DFT results

gaseous CoCp(CNMe), name: (cyclopentadienyl)(methyl isocyanide)cobalt / ωB97X-D3(BJ) / Co Hirshfeld charge: 0.10 e / q_Hirshfeld(Cp): -0.22 e / Hirshfeld charge on the methyl isocyanide ligand: 0.12 e / Hirshfeld spin population on the Co atom: 1.88 / integrated spin density on the cyclopentadienyl moiety (Hirshfeld partitioning): 0.11 / Hirshfeld spin population on the methyl isocyanide ligand: 0.01
gaseous CoOI⁺, quartet, rearranged, cation of: iodooxocobalt / ωB97X-D3(BJ) / Co Hirshfeld charge: 0.81 e / O Hirshfeld charge: -0.25 e / I Hirshfeld charge: 0.44 e / Hirshfeld spin population on the Co atom: 2.50 / Hirshfeld spin population on the O atom: 0.27 / Hirshfeld spin population on the I atom: 0.23
gaseous Co(CO)2(NO)(NCMe)⁻, doublet, anion of: (acetonitrile)dicarbonyl(nitrosyl)cobalt / ωB97X-D3(BJ) (remark: the ion is at best metastable) / Co Hirshfeld charge: -0.10 e / Hirshfeld group charge per coordinated carbonyl: -0.27 e / Hirshfeld charge on the nitrosyl ligand: -0.43 e / Hirshfeld charge on the acetonitrile ligand: 0.07 e / Hirshfeld spin population on the Co atom: -0.84 / sum of the C and O Hirshfeld spin populations in each carbonyl ligand: 0.17
gaseous Co(CO)3(NO)⁻, doublet, anion of: tricarbonyl(nitrosyl)cobalt / ωB97X-D3(BJ) / Co Hirshfeld charge: -0.14 e / lowest net charge of one carbonyl ligand from Hirshfeld population analysis: -0.20 e / maximum Hirshfeld partial charge among the CO ligands: -0.18 e / Hirshfeld charge on the nitrosyl ligand: -0.30 e / Hirshfeld spin population on the Co atom: -0.41 / lowest Hirshfeld ligand spin population ρs(CO): 0.04
gaseous Co(EtCp)2⁻, triplet, anion of: bis(ethylcyclopentadienyl)cobalt / ωB97X-D3(BJ) / Co Hirshfeld charge: 0.09 e / Hirshfeld charge on each ethylcyclopentadienyl ligand: -0.55 e / Hirshfeld spin population on the Co atom: 1.78 / Hirshfeld spin population on each ethylcyclopentadienyl ligand: 0.11
gaseous Co(PF3)2⁺, triplet, cation of: bis(trifluorophosphine)cobalt / ωB97X-D3(BJ) / Co Hirshfeld charge: 0.32 e / Hirshfeld charge on each trifluorophosphine ligand: 0.34 e / Hirshfeld spin population on the Co atom: 2.00 / Hirshfeld spin population on each trifluorophosphine ligand: 0.00
gaseous CoClBr2⁻, quartet, anion of: dibromochlorocobalt / ωB97X-D3(BJ) / Co Hirshfeld charge: 0.23 e / Cl Hirshfeld charge: -0.41 e / partial charge per Br atom (Hirshfeld): -0.41 e / Hirshfeld spin population on the Co atom: 2.69 / Hirshfeld spin population on the Cl atom: 0.11 / Hirshfeld spin on each Br: 0.10